Calculated properties

r2SCAN gives ZrMnNi (space group Amm2, orthorhombic) a formation enthalpy of -0.3 eV atom⁻¹.
r²SCAN+rVV10 predicts that Ca<sub>2</sub>Ir<sub>2</sub>Ga (space group C2/c, monoclinic) has a bulk modulus of 96 GPa.
r2SCAN predicts that Dy2Ir2Sn (space group P4/mbm) (remark: 4f levels left out) has a calculated energy band gap of 0.0 eV.
r2SCAN predicts that Bi<sub>7</sub>TiRu<sub>16</sub>O<sub>48</sub> (space group P-31m, trigonal) has a largest atomic magnetic moment of 1.29 μB, a saturation magnetization of 0.00 T and an energy of the lowest non-ferromagnetic order relative to the ferromagnetic state of -60 meV per magnetic atom.
HSE06 predicts that hexagonal YGaO<sub>3</sub> (space group P6<sub>3</sub>cm, hexagonal) has a calculated smallest direct gap of 4.77 eV, a calculated band gap including spin-orbit coupling of 4.75 eV, a density ρ of 5.60 g cm⁻³ and an energy relative to competing phases of 34 meV atom⁻¹.
r2SCAN gives Y<sub>7</sub>CdZr<sub>8</sub>N<sub>16</sub> (space group P-1, triclinic) a bulk modulus of 213 GPa.
r2SCAN predicts that the (111) surface of orthorhombic-I HfO<sub>2</sub> has a surface energy γ of 1.6 J/m2.
r²SCAN+rVV10 gives ThSnGe (space group Cmcm) a shear elastic modulus of 51 GPa and an E-modulus of 128 GPa.
r²SCAN+rVV10 predicts that NaZr2(PO4)3 (space group R-3c) has a bulk modulus of 95 GPa.
r²SCANh predicts that RuCuGe24Si32P6 (space group #1) has a net magnetic moment μ of 0.0 μB per atom.
r²SCAN+rVV10 predicts that the (010) surface of BaRhZn<sub>3</sub> (space group Imma, orthorhombic) has a surface energy γ of 1.1 J/m2.
r2SCAN predicts that the (10-11) surface of Y2Ni15Cu2 (space group R-3m) has a surface energy γ of 2.0 J/m2.
HSE06 gives B2C18O4F12 (space group P21/c) a calculated smallest direct gap of 2.01 eV.
r²SCAN+rVV10 gives the (11-1) surface of K<sub>3</sub>Bi<sub>2</sub> (space group C2/c, monoclinic) an electron work function of 2.7 eV.
r2SCAN predicts that MnFeCo<sub>2</sub> (space group P4/mmm, tetragonal) has a formation enthalpy of -0.2 eV atom⁻¹.
G0W0 with spin-orbit coupling gives R-Nb<sub>2</sub>O<sub>5</sub> a calculated energy band gap of 4.1 eV. As measured, Nb2O5 (amorphous) has a band gap of 3.4 eV.
r2SCAN predicts that CaLaCr<sub>2</sub>O<sub>6</sub> (space group Pmn2<sub>1</sub>, orthorhombic) has a V/N of 11 A^3/atom.
HSE06 predicts that RbTmBr<sub>4</sub> (space group C2/c, monoclinic) (remark: 4f levels left out) has a calculated energy band gap of 5.4 eV.
r2SCAN predicts that the (100) surface of spinel MgAl<sub>2</sub>S<sub>4</sub> (remark: may be polar) has a surface energy γ of 0.9 J/m2.
band alignment in G0W0 (on r²SCAN's bands) gives the (100) surface of cubic BaSnO3 (space group Pm-3m) (remark: from the mean of two faces 2.0 eV apart) an E<sub>vac</sub> − E<sub>VBM</sub> at the G0W0 level of 6.28 eV and an electron affinity χ of the lowest-energy surface from G_0W_0 of 3.16 eV. Experimentally, BaSnO3 (Pm-3m) has an ionisation energy of 7.01 eV and an electron affinity of 3.91 eV.
r2SCAN gives the (10-11) surface of SrRh<sub>6</sub>As<sub>4</sub> (space group P-6m2, hexagonal) a surface energy γ of 1.2 J/m2.
r2SCAN predicts that La12Ni6Au (space group Im-3) has a formation enthalpy of -0.3 eV atom⁻¹.
r2SCAN gives Th5SiSe5 (space group C2/m) a density ρ of 8.37 g cm⁻³, an energy relative to competing phases of 14 meV atom⁻¹, an E<sub>coh</sub> per atom of 5.96 eV atom⁻¹ and a total density of states (TDOS) at E<sub>F</sub> of 0.57 per eV per atom.
r2SCAN gives Ca3Ga2O6 (space group Pmc21) a density ρ of 4.56 g cm⁻³, an energy relative to competing phases of 101 meV atom⁻¹ and an E<sub>coh</sub> per atom of 5.28 eV atom⁻¹.